Simulation summary

Calculations on intermetallic Zr2Zn3 [Cmcm, #63] with DFT (r2SCAN) yield a nearest neighbours (Zn–Zn) of 2.44 Å and a nearest neighbours (Zr–Zn) of 2.88 Å. Calculations on Li2SrRu2O7 (lithium strontium ruthenium oxide) [I4/mmm, #139] with DFT (r2SCAN) yield a nearest neighbours (Ru–O) of 1.85 Å, a nearest neighbours (Li–O) of 1.99 Å and a nearest neighbours (Sr–O) of 2.72 Å. Calculations on LaFe2SiC [Cmcm, #63] with DFT (r2SCAN) yield a nearest neighbours (Fe–C) of 1.87 Å, a nearest neighbours (Fe–Si) of 2.45 Å and a nearest neighbours (La–C) of 2.69 Å. Calculations on Y3Ni4Si4 [Immm] with DFT (r2SCAN) yield a nearest neighbours (Ni–Si) of 2.42 Å, a nearest neighbours (Si–Si) of 2.46 Å and a nearest neighbours (Y–Si) of 2.85 Å. With DFT (r2SCAN), we obtain for NbV2S (niobium vanadium sulfide) [Cmcm, #63] a nearest neighbours (V–S) of 2.32 Å and a nearest neighbours (Nb–S) of 2.58 Å. With r2SCAN+rVV10, we obtain for BaAcAlS4 (barium actinium aluminum sulfide) [P21/m, #11] a nearest neighbours (Al–S) of 2.23 Å, a nearest neighbours (Ac–S) of 2.99 Å and a nearest neighbours (Ba–S) of 3.15 Å. With DFT (r2SCAN), we obtain for La6RhZn2 [P-62m] a nearest neighbours (La–Rh) of 2.90 Å and a nearest neighbours (La–Zn) of 3.30 Å. With r2SCAN+rVV10, we obtain for Mg7Bi3N2 [Cmmm] a nearest neighbours (Mg–N) of 2.14 Å and a nearest neighbours (Mg–Bi) of 3.06 Å. Calculations on Hf2Pd2Au [Cmcm] with DFT (r2SCAN) yield a nearest neighbours (Hf–Pd) of 2.74 Å and a nearest neighbours (Hf–Au) of 2.87 Å. With DFT (r2SCAN), we obtain for intermetallic CrNi3Rh4 [Pmma, #51] a nearest neighbours (Ni–Rh) of 2.53 Å and a nearest neighbours (Cr–Rh) of 2.59 Å. With r2SCAN+U+rVV10, we obtain for Na3VCl6 (sodium vanadium chloride) [C2, #5] a nearest neighbours (V–Cl) of 2.40 Å and a nearest neighbours (Na–Cl) of 2.72 Å. With DFT (r2SCAN), we obtain for MgIrGa [I4mm] a nearest neighbours (Ir–Ga) of 2.58 Å and a nearest neighbours (Mg–Ir) of 2.74 Å.